formula & space group & theory & result \\
\hline
HgCs$_{3}$Br$_{6}$ & #36 & r2SCAN+rVV10 & cesium 5p occupation number per atom 6.0; occupied Cs 5p band center relative to the Fermi level -8.01 eV; mercury 5d occupation number per atom 10; occupied Hg 5d band center relative to the Fermi level -6.77 eV; bromine 4p occupation number per atom 5.6; occupied Br 4p band center relative to the Fermi level -2.30 eV \\
Sc3Ir2Ag & P4/mmm & r2SCAN & L* (CIELAB colour) 74; a* 5; CIE b* 15; CIELAB chroma C* 16 \\
Ag$_{4}$LaCa$_{2}$Sr & #166 & r2SCAN & Sr 4d PDOS at E$_{F}$ (states/eV/Sr atom) 0.80; Ca 3d PDOS at E$_{F}$ (states/eV/Ca atom) 0.47; La 5d PDOS at E$_{F}$ (states/eV/La atom) 1.37; La 4f PDOS at E$_{F}$ (states/eV/La atom) 0.13; Ag 4d PDOS at E$_{F}$ (states/eV/Ag atom) 0.039 \\
Cu2TeSeS2 & Cmc21 & r2SCAN & copper 3d occupation number per atom 9.7; occupied Cu 3d band center relative to the valence band maximum -2.39 eV; tellurium 5s occupation number per atom 1.9; occupied Te 5s band center relative to the valence band maximum -12.45 eV; tellurium 5p occupation number per atom 3.4; selenium 4p occupation number per atom 4.6 \\